Crystal, Symmetry, Case, Method, Remark, Result
TaNb2C3, "Immm, #71", -, r2SCAN meta-GGA, -, density of states within about 0.2 eV of the Fermi level 0.321 states/eV per atom
SnCuPF, "P4/mmm, #123", -, LDA+U, -, computed band gap 0.00 eV
WTaSi2, "P-6m2, #187", -, DFT (PBE), without LO-TO splitting, top optical phonon 417 cm⁻¹
ordered ZnS0.8Se0.2, "I-4m2, #119", "+2.4% biaxial strain in the (001) plane, other dimensions held", r2SCAN meta-GGA, -, "hole mass (harmonic mean over directions) 0.385 m_e; energy relative to the unstrained cell 10.96 meV/atom; mean in-plane stress, positive in tension 3.587 GPa"
ordered SrZr0.5Ti0.5O3, "Fm-3m, #225", -, DFT-LDA, without LO-TO splitting, top optical phonon 869 cm⁻¹
ordered Ba0.5Sr0.5ZrO3, "P4/mmm, #123", -, SevenNet-0 (machine-learned potential), -, volume 15.1 Å³ per atom
ordered Hf0.375Ti0.625N, "Pmmm, #47", +0.8% uniaxial strain along [100], DFT (PBE), -, "density of states within about 0.4 eV of the Fermi level 0.426 states/eV per atom; energy relative to the unstrained cell 1.079 meV/atom; uniaxial stress, positive in tension 4.263 GPa"
Ti3SiC4, "P-43m, #215", -, r2SCAN meta-GGA, -, mean electron mass 0.78 electron masses
ordered In0.25Ga0.5Al0.25Sb, "Cm, #8", -, PW91, -, computed band gap 0.00 eV
CsBiO3, "Pm-3m, #221", -, PW91, doubtful, density of states within about 0.2 eV of the Fermi level 0.666 states/eV per atom
Ti2Ag, I4/mmm, +3% uniaxial strain along [110], EAM (force field), without LO-TO splitting, top optical phonon 242 cm⁻¹
Sr2TiRuO6, P4/mmm, at 6 GPa, DFT (PBE), -, volume 11.9 Å³ per atom
YFe5, P6/mmm, -3% biaxial strain in the (0001) plane, r2SCAN meta-GGA, -, net moment 1.80 μB per atom
GaAl2N3, P3m1, P3m1 order with 33% unlike pairs, PET-OMat-S (machine-learned potential), -, energy relative to the P63mc order 0.025 meV/atom
ordered In0.5Ga0.5P0.5As0.5, "R3m, #160", "+1.5% uniaxial strain along [0001], other dimensions held", PET-OMat-S (machine-learned potential), -, lowest optical phonon at the zone centre (negative if imaginary) 56.81 cm⁻¹
LaYLu2O6, "Pm, #6", +2% uniaxial strain along [100], r2SCAN meta-GGA, -, lattice constant a 5.980 Å; lattice constant b 3.628 Å; lattice constant c 6.483 Å; density 7.956 g/cm³; mean distance to the nearest neighbour 2.240 Å; shortest distance from Lu to its first shell of neighbours 2.116 Å
gamma-tin nitride, -, -, vdW-DF2, doubtful: it includes the strain energy of another functional's geometry, energy relative to the P63/m structure -52.29 meV/atom
Ti3Pd3GeSi2, "P-62m, #189", -3.6% biaxial strain in the (0001) plane, r2SCAN meta-GGA, -, volume 14.6 Å³ per atom
YScIn2N4, "R-3m, #166", -1.5% uniaxial strain along [11-20], r2SCAN meta-GGA, -, static permittivity 40.8
RuCuAl, "F-43m, #216", +1.5% biaxial strain in the (111) plane, PET-MAD-S 1.6 (machine-learned potential), -, "energy relative to the unstrained cell 1.319 meV/atom; mean in-plane stress, positive in tension 1.115 GPa"
In4Ga2P3As3, Cm, -, DFT-LDA, -, shortest distance from As to its first shell of neighbours 2.451 Å; longest distance from As to its first shell of neighbours 2.604 Å
GaB3N2As2, "Pmm2, #25", -, HSE03, -, computed band gap 0.61 eV
Si5C3, P-43m, -, DFT (PBEsol), -, lattice constant a 4.639 Å; density 2.935 g/cm³; mean distance to the nearest neighbour 1.986 Å
Nb2WTiO8, Pm, +1.6% biaxial strain in the (001) plane, MACE-MPA-0 (machine-learned potential), -, "energy relative to the unstrained cell 2.843 meV/atom; mean in-plane stress, positive in tension 2.329 GPa"
YScGaN3, "Pm, #6", -, r2SCAN meta-GGA, -, volume 12.1 Å³ per atom
ZnSiTe3, "R3c, #161", -, DFT (PBEsol), doubtful: it includes the strain energy of another functional's geometry, energy of formation 0.03 eV per atom
In4GaAlAs6, "Cm, #8", at 1 GPa, DFT-LDA, doubtful: the gap is so narrow that the bands may be crossed or inverted, computed band gap 0.10 eV
Sc2BiNiO6, "R3, #146", -, MACE-MPA-0 (machine-learned potential), -, elastic constant C44 67.03 GPa; Poisson's ratio (Hill average) 0.321; longitudinal speed of sound in a polycrystal 6.252 km/s; transverse speed of sound in a polycrystal 3.212 km/s; elastic Debye temperature 461.4 K
LiCaTiH6, "F-43m, #216", -, HSE06 hybrid DFT, -, largest spin moment on one atom 0.741 μB
RuNiAl4, "R-3m, #166", -, DFT (PBE), -, density 4.582 g/cm³; mean distance to the nearest neighbour 2.488 Å; lattice constant a 4.069 Å; lattice constant c 20.30 Å; mean distance from the Al site to its 10 nearest neighbours 2.740 Å
TaWSe4, "P-6m2, #187", -, rev-vdW-DF2, -, density of states within about 0.2 eV of the Fermi level 0.432 states/eV per atom
HfPtS4, "P2/m, #10", -3.6% biaxial strain in the (100) plane, rev-vdW-DF2, -, longest distance from Hf to its first shell of neighbours 2.517 Å; strain normal to the (100) plane 3.139 %